First-principles data

Ba3 Sc1 Te5 (space group P6_3/mcm) was studied in r2SCAN+rVV10, where its enthalpy of formation equals -1.8 eV atom⁻¹.

Within r2SCAN+rVV10, Cd1 Hg2 S4 Zn1 (space group P-4m2) is found to have an enthalpy of formation of -0.5 eV atom⁻¹.